Calculated properties

According to r2SCAN with semicore states, an O atom (bonded to 1 In, 1 Ga and 1 Zn at 1.84 to 2.08 Å) in amorphous InGaZnO4 (defect-free, quenched sample 7) (remark: such values missed their lab check; a learned potential made the glass) has a quadrupole coupling C_Q of ¹⁷O of 3.89 MHz.